According to GGA-PBEsol, atomic nitrogen adsorbed on the (111) surface of Al (Fm-3m) (unreconstructed vicinal (332), close-packed B-type steps (triangular microfacet), terrace width 13.1 Å, one N per 8.5 Å of step length, N at a step site bound to 2 step-edge and 1 step-foot Al) has a Δz above the unrelaxed step-edge atoms of -0.11 Å, a signed horizontal distance from the ideal, unrelaxed step edge (downhill positive) of 0.73 Å and a minimum N-Al distance of 1.83 Å.
At the GGA-PBEsol level, the Mg impurity on the (111) surface of Cu (Fm-3m) (surface: unreconstructed (557), step type: A, terrace width: 12.4 Å, step length per Mg: 7.6 Å, substitution site: step-edge Cu) shows a Δz above the unrelaxed step-edge atoms of 0.16 Å, a signed horizontal distance from the ideal, unrelaxed step edge (downhill positive) of 0.16 Å and a minimum Mg-Cu distance of 2.61 Å.
According to GGA-PBEsol, adsorbed atomic N on the (111) surface of Co (Fm-3m) (unreconstructed, with the B step (close-packed, with a triangular microfacet), on the vicinal (332) surface with terraces 11.3 Å wide, one N per 7.3 Å of step, with N at the step, in an hcp hollow, bonded to 1 Co of the step's edge and 2 Co of the terrace) has a Δz above the unrelaxed step-edge atoms of 0.93 Å, a signed horizontal distance from the ideal, unrelaxed step edge (downhill positive) of -1.36 Å and a minimum N-Co distance of 1.74 Å.
According to GGA-PBEsol, the Mo impurity on the (111) surface of Rh (Fm-3m) (unreconstructed stepped (332) surface, 12.3 Å wide terraces, close-packed B steps with triangular microfacets, one first-layer Rh at the step bottom replaced by Mo every 8.0 Å along the step) has a Δz above the unrelaxed step-edge atoms of -2.10 Å, a signed horizontal distance from the ideal, unrelaxed step edge (downhill positive) of 0.79 Å and a minimum Mo-Rh distance of 2.56 Å.